Calculated properties

[r2SCAN] Ba2Pd6GaBi [C2/m]: optical reflectivity R at 450 nm = 54 %, optical reflectivity R at 550 nm = 53 %, optical reflectivity R at 633 nm = 51 %, optical reflectivity R at 650 nm = 50 %
[r2SCAN shifted to the HSE06 gap] BaCoIO6 [#149]: ordinary refractive index at 589 nm = 1.99, index of refraction along c at a wavelength of 589 nm = 1.86